isolated P⁰–In⁰ atom pair, zero of energy at infinitely separated atoms, lowest electronic state obtained
functional: scalar-relativistic MP2
remark: not checked against measurements
interatomic potential at 0.25 Å: 7881.8 eV
interatomic potential at 0.3 Å: 5252.3 eV
interatomic potential at 0.35 Å: 3644.8 eV
interatomic potential at 0.4 Å: 2558.7 eV
interatomic potential at 0.45 Å: 1840.8 eV
interatomic potential at 0.5 Å: 1360.1 eV

SiH3 adsorbed on Si-terminated ZrSi2(021) (axes c < a < b)
functional: r2SCAN+rVV10//rev-vdW-DF2
remark: the same calculation in rev-vdW-DF2 missed its lab check
formation energy w.r.t. SiH4(g) + H2(g): -1.24 eV

GaF3(01-12) + 1 GaF3 unit, reaction GaCl* + F* + SiCl4(g) → GaCl2* + SiFCl3(g) at the added Ga atom (originally bonded to 6 F), 2.01 nm² supercell
functional: rev-vdW-DF2//r2SCAN+rVV10
remark: not checked against measurements
reaction energy for uptake of the ligand: -0.69 eV

cobalt aluminide (CoAl) (Pm-3m), freestanding 1.06-nm-diameter nanowire oriented along the [111] direction, 38 atoms per unit cell, composition Al19Co19
functional: r2SCAN on rescaled PBEsol geometries
remark: not checked against measurements
E − E_bulk per atom at 0 K: 0.699 eV per atom
effective surface energy γ_eff at 0 K (excess energy per nominal area): 2.63 J m-2

TaO⁺ + Cl + 2e⁻ channel in electron ionization of gaseous TaOCl
functional: B2GP-PLYP-D3(BJ)//ωB97X-D3(BJ)
remark: not checked against measurements; a ground state's spin is unsure; lacks the spin-orbit correction
thermodynamic threshold (T = 0 K): 12.34 eV

gas-phase reaction SiH3Me + NH3 → SiH2Me(NH2) + H2
functional: PBE0-D3(BJ)
imaginary frequency of the transition state (absolute value): 1295 1/cm
d(N-H) of the breaking bond in the transition state: 1.185 Å
d(Si-H) of the breaking bond in the transition state: 1.907 Å
H-H distance of the forming bond at the TS: 1.178 Å
forming Si-N bond length in the transition state: 1.884 Å

cyclo-CH2CH2CH2CH2CH2CH adsorbed on Mo(321)
functional: rev-vdW-DF2
remark: this method missed its lab check
formation energy w.r.t. CH4(g) + H2(g): 3.12 eV

conversion of adsorbed Cp to adsorbed CHCHCHCHCH on Co(0001)
functional: r2SCAN+rVV10//rev-vdW-DF2
remark: the same calculation in rev-vdW-DF2 missed its lab check
activation energy from the adsorbed reactant: 0.94 eV